Mg-Ir-Pt-Al compound Mg4IrPtAl2 (P-6m2, no. 187), +1% biaxial strain parallel to (0001)
functional: HSE06
computed band gap Eg: 0.00 eV

Ca-Mg-Ga-Al compound CaMgGa2Al (I-4m2, no. 119)
functional: MACE-MPA-0 (machine-learned potential)
frequency of the lowest Γ-point optical mode (negative values denote imaginary frequencies): 84.77 cm-1

ZnAlSbSe (R3m)
functional: WC
E_form: -0.33 eV per atom

Ag-Cu-Al compound Ag4Cu3Al (I4/mmm, no. 139), constrained to the Pt4Cu3Al lattice
functional: LDA (VWN)
mean density of states in a window of roughly ±0.2 eV centred on EF: 0.304 states/eV per atom

Pb2SnZnS4 (Pm)
functional: MS0
computed band gap Eg: 1.51 eV

NiS2 (P63mc), -3.6% uniaxial strain along [11-20], other dimensions held
functional: optB86b-vdW
mean density of states in a window of roughly ±0.2 eV centred on EF: 0.387 states/eV per atom

tin nitride Sn4N5 (C2/m, no. 12)
functional: MACE-MPA-0 (machine-learned potential)
remark: without LO-TO splitting
highest-frequency Γ mode without LO–TO splitting: 630 cm-1

Ta-V-W compound Ta4VW (P4mm, no. 99)
functional: PBEsol
remark: doubtful
energy relative to the Pmmm ordering: -1.046 meV per atom

strontium iridium aluminum oxide SrIrAlO6 (P-31c, no. 163)
functional: LDA
computed band gap Eg: 0.00 eV

HfMo3C2N2 (R-3m)
functional: PBEsol
frequency of the lowest Γ-point optical mode (negative values denote imaginary frequencies): -53.17 cm-1

strontium lanthanum niobium oxide Sr2LaNbO6 (C2/m, no. 12)
functional: HSE06
atomic volume: 15.1 Å^3/atom

lanthanum iridium oxide La6IrO12 (R-3, no. 148), +2% biaxial strain parallel to (0001)
functional: HSE06
remark: doubtful: the run may have ended in a false, metastable or unconverged electronic or spin state
computed band gap Eg: 0.55 eV

Cu4HF3 (Pm-3m, no. 221)
functional: GW (G0W0 from r2SCAN)
computed band gap Eg: 0.63 eV

sodium terbium oxide NaTbO2 (R-3m, no. 166)
functional: r²SCAN
computed band gap Eg: 1.29 eV

Ta-Mo-Ru-Ni compound Ta2MoRu8Ni (P3m1, no. 156)
functional: r²SCAN
mean density of states in a window of roughly ±0.4 eV centred on EF: 1.093 states/eV per atom

hafnium germanide Hf3Ge2 (P4/mbm, no. 127), -2.4% biaxial strain parallel to (001)
functional: r²SCAN
mean density of states in a window of roughly ±0.2 eV centred on EF: 0.580 states/eV per atom
strain energy: 20.40 meV per atom
half-trace of the in-plane stress tensor (compression negative): -7.518 GPa

MgCd5S4Te2 (P3m1, no. 156)
functional: LDA
computed band gap Eg: 0.00 eV

C8H4As2 (P21/c), at 2 GPa
functional: HSE06+D3
remark: without LO-TO splitting
highest-frequency Γ mode without LO–TO splitting: 3212 cm-1

Cr-Rh-Ni compound CrRhNi6 (Fmmm, no. 69)
functional: PBEsol
atomic volume: 10.9 Å^3/atom

Co-Pt-Mn compound Co2PtMn (Pmmm, no. 47)
functional: r²SCAN
atomic volume: 12.9 Å^3/atom

Ta2InSe2S2 (Cc, no. 9), Cc chemical order, 57% hetero-pairs
functional: r²SCAN
volumetric mass density: 6.950 g/cm3
mean NN distance: 2.564 angstrom
unit cell dimension a: 6.834 angstrom
unit cell dimension b: 16.50 angstrom
length of lattice vector c: 6.838 angstrom
β (conventional cell): 120.0 degrees

TiSi3NbC5 (P3m1, no. 156), +1% axial strain in the [0001] direction
functional: SCAN
mean density of states in a window of roughly ±0.2 eV centred on EF: 0.286 states/eV per atom

Mg-Cd-Al compound Mg6CdAl (P4/mmm, no. 123)
functional: HSE06
atomic volume: 21.4 Å^3/atom

titanium sulfide Ti2S (P6_3/mmc, no. 194)
functional: PBEsol
stiffness matrix element C33: 290.2 GPa
stiffness matrix element C44: 97.72 GPa
ν_VRH: 0.269
speed of sound (longitudinal, polycrystalline): 7.183 km s⁻¹
polycrystalline transverse sound velocity: 4.039 km s⁻¹
θD^el: 536.3 K